The H-Si pair (Hᵢ–Si_Ga) in zinc-blende gallium arsenide (charge 0, atom: Si with 1 H at 1.53 Å and 4 As at 2.39 to 2.80 Å, part of the defect) was studied in r²SCAN ΔSCF (remark: such values missed their lab check; one k-point can split like atoms by about 0.3 eV; the frozen core may make Si's shifts 10 to 20% too large), where its Si 2p core-level shift with respect to Si_Ga in the +1 charge state equals -0.74 eV, its Si 2p initial-state CLS vs. Si_Ga (q = +1) equals -0.83 eV and its final-state contribution to the Si 2p core-level shift relative to Si on the Ga site in charge state +1 equals 0.09 eV.

Within r2SCAN meta-GGA, N on O's site in amorphous In-Ga-Zn oxide (In:Ga:Zn = 1:4:1) (at an O site originally bonded to Ga at 1.81 Å, Ga at 1.93 Å, Ga at 1.94 Å, Fermi level at the conduction band minimum, against ½N2 and ½O2) (remark: a learned potential made the glass; not checked against measurements, and a related check on crystals missed; one site in one model) is found to have a charged-state formation energy (q = +1) of 5.61 eV.

A Ga atom (bonded to 4 O; 3.82 Å from the defect) at an O vacancy (charge +2; the missing O was bonded to 3 In and 1 Zn; nearest metals Zn at 1.7 Å, In at 2.2 Å, In at 2.3 Å, Ga at 3.1 Å and Ga at 3.3 Å) in amorphous form of InGaZnO₄ was studied in HSE06 on r²SCAN geometries (remark: such values missed their lab check; a learned potential made the glass; includes a lasting rearrangement of the glass), where its ⁷¹Ga quadrupole coupling constant (C_Q) equals 10.4 MHz.

an isolated neutral Pd–Hf atom pair (most stable electronic state found, E = 0 for the dissociated atoms) was studied in scalar-relativistic LDA (remark: not checked against measurements; lacks spin-orbit coupling, which matters here), where its pair potential V(r) at r = 1.8 Å equals -0.943 eV, its pair potential V(r) at r = 2 Å equals -3.746 eV and its pair potential V(r) at r = 2.2 Å equals -4.432 eV.

A vacant Zr site in zircon-type ZrSiO₄ (charge -3, spin 1/2, about Cs symmetry, nucleus: Si with 4 O at 1.58 to 1.66 Å, 3.24 Å from the atom with the most spin) was studied in r²SCAN on HSE06 geometries (remark: this charge is never the stable one; the state is in doubt; the isotropic part lacks core polarization), where its Fermi-contact hyperfine coupling a for silicon-29 equals 2.18 MHz and its A_dip(²⁹Si) (A∥ = A_iso + 2A_dip) equals -0.28 MHz.

Within HSE06-D3(BJ)//r²SCAN+rVV10, the reaction SiH2(g) → SiH2* (addition to dangling bonds; the Si atom bridges the two sites) at two neighbouring top atoms (bare Si and bare Si) on 4H-SiC(0001) that is otherwise covered with H (0.98 nm² simulation cell) (remark: not checked against measurements; a structure isn't fully relaxed; its electronic state is in doubt) is found to have an overall reaction energy, from the separated reactants to the product of -4.60 eV.

Hf-substituted Ru(101̄0) (one host atom replaced in the top layer) was studied in r²SCAN+rVV10 on rescaled rev-vdW-DF2 geometries (remark: the same calculation in rev-vdW-DF2 missed its lab check on pure metals), where its reaction energy ΔE for host + Hf(s) → Hf-substituted host + Ru(s) equals -1.90 eV and its E_seg (vs. equivalent site 4.6 Å deep, negative when this site is preferred) equals -1.11 eV.

MoOI₃(a) → MoOI₂(a) + I(a) on the Mo(110) surface with a preadsorbed oxygen density of 8.0 atoms/nm² (periodic surface cell of 1.12 square nanometres) was studied in harmonic transition-state theory on rev-vdW-DF2 (remark: this method missed its lab check on clean surfaces' barriers; the layer rearranges into a higher form than its reference, and a lower one may exist; the barrier may be too high, as the path starts above the reactants' lowest state; the saddle has no imaginary mode on a rigid slab), where its decadic logarithm of the forward rate coefficient in s⁻¹ at 200 °C equals 6.2, its decadic logarithm of the forward rate coefficient in s⁻¹ at 300 °C equals 7.3, its decadic logarithm of the forward rate coefficient in s⁻¹ at 400 °C equals 8.1 and its log10 kb (s⁻¹ per site, unit coverages) at 300 °C equals 5.1.

Within ωB97M-V//ωB97X-D3(BJ), the gas-phase dissociative ionization e⁻ + In(CH2SiMe3)Cl2 → InCl2⁺ + CH2SiMe3 + 2 e⁻ (remark: not checked against measurements) is found to have a thermochemical reaction threshold ΔE(0 K) of 10.89 eV.

Within HSE06 on r²SCAN geometries, shear displacement of 1/2[110] across the (001) slip plane in cadmium sulfide (F4̄3m) (d = 1.47 Å between the atomic planes on either side of the cut) (remark: not checked against measurements) is found to have an unstable stacking fault energy γ_usf with relaxation only normal to the slip plane of 1315 mJ/m².

Within r²SCAN+rVV10//rev-vdW-DF2, Mo(C₆H₆)(NH₂)_ads → Mo(NH₂)_ads + C₆H₆_ads on Mo₂N(001) (β phase, Mo/N surface termination) (remark: the same calculation in rev-vdW-DF2 missed its lab check; DFT didn't follow the whole path) is found to have a transition-state energy relative to the adsorbed reactant of 0.93 eV.

A free-standing 3.08 nm thick (111) film of Ag (Fm-3m) (13 atomic layers) was studied in r2SCAN meta-GGA, where its relaxed interlayer spacing d_1,2 (layers numbered from the top) equals 2.360 Å, its relaxed interlayer spacing d_2,3 (layers numbered from the top) equals 2.351 Å and its relaxed interlayer spacing d_3,4 (layers numbered from the top) equals 2.356 Å.